DFT results

Ca2Au3InGa4 (P-4m2), Tl substituting for In, 1 in 4; DFT-HSE06; ΔE_sub: 0.58 eV